Calculated properties

r²SCAN predicts that CaAs2F12 [#122] has a field gradient Vzz (Ca) of -0.16 ×10²¹ V/m², a field gradient's asymmetry (Ca) of 0.00, a quadrupole coupling size (Ca) of 0.158 MHz, a highest NQR line (Ca) of 0.034 MHz, a field gradient Vzz (As) of 7.07 ×10²¹ V/m² and a field gradient's asymmetry (As) of 0.10.

r2SCAN+rVV10 predicts that ReCs2O3Cl3 [#62] has a field gradient Vzz (Re) of 21.3 ×10²¹ V/m², a field gradient's asymmetry (Re) of 0.15, a quadrupole coupling size (Re) of 997 MHz and a highest NQR line (Re) of 298 MHz.

r²SCAN gives intermetallic MgNi2In2 [#164] a field gradient Vzz (Mg) of 2.57 ×10²¹ V/m², a field gradient's asymmetry (Mg) of 0.00, a quadrupole coupling size (Mg) of 12.4 MHz, a highest NQR line (Mg) of 3.71 MHz, a field gradient Vzz (Ni) of 0.18 ×10²¹ V/m² and a field gradient's asymmetry (Ni) of 0.00.

r2SCAN+U predicts that lanthanum cobalt aluminum oxide (La3CoAl2O9) [#164] has a field gradient Vzz (Co) of 0.167 ×10²¹ V/m², a field gradient's asymmetry (Co) of 0.00, a quadrupole coupling size (Co) of 1.69 MHz, a highest NQR line (Co) of 0.363 MHz, a field gradient Vzz (Al) of 0.054 ×10²¹ V/m² and a field gradient's asymmetry (Al) of 0.00.

r2SCAN+U predicts that magnesium cobalt oxide (Mg3CoO4) [#65] has a field gradient Vzz (Co) of 10.3 ×10²¹ V/m², a field gradient's asymmetry (Co) of 0.39, a quadrupole coupling size (Co) of 105 MHz and a highest NQR line (Co) of 22.1 MHz.

r²SCAN gives La2CdO2Se2 [P42/nmc] a field gradient Vzz (O) of 0.58 ×10²¹ V/m², a field gradient's asymmetry (O) of 0.25, a quadrupole coupling size (O) of 0.359 MHz, a highest NQR line (O) of 0.106 MHz, a field gradient Vzz (Se) of -15.4 ×10²¹ V/m² and a field gradient's asymmetry (Se) of 0.45.

r²SCAN gives yttrium germanide (Y3Ge5) [#190] a field gradient Vzz (Y) of 3.79 ×10²¹ V/m² and a field gradient's asymmetry (Y) of 0.95.

r²SCAN predicts that intermetallic Mg3Cu2Zn9 [#71] has a field gradient Vzz (Cu) of 2.56 ×10²¹ V/m², a field gradient's asymmetry (Cu) of 0.35, a quadrupole coupling size (Cu) of 13.6 MHz and a highest NQR line (Cu) of 6.94 MHz.